Simulation summary

At the BLYP+D3 level, F [R$\bar{3}$m] (at 1.5 GPa) (remark: without LO-TO splitting) shows a highest-frequency Γ mode without LO–TO splitting of 907 1/cm.

According to HSE06+D3, Pb2MgI6 [P-31m] (remark: without LO-TO splitting) has a highest-frequency Γ mode without LO–TO splitting of 189 1/cm.

At the PET-OMat-S (machine-learned potential) level, Rb$_3$K$_3$TeS$_2$Se$_3$ [R3] shows a cell volume per atom of 38.4 A^3/atom.

At the PET-OMat-S (machine-learned potential) level, Sr2Pd2Au2SiGe3 [C2] shows a bulk elastic modulus of 72 GPa.